Computed values

compound & symmetry & system & method & mean outward shift of the defect site's first shell of neighbours [Å] & largest shift of a host atom [Å] \\
\hline
ordered Hf$_{0.75}$Zr$_{0.25}$O$_{2}$ & #121 & neutral Va$_\text{Hf}$ center (site 2 of 2), 24-atom supercell & PBEsol & 0.134 & 0.174 \\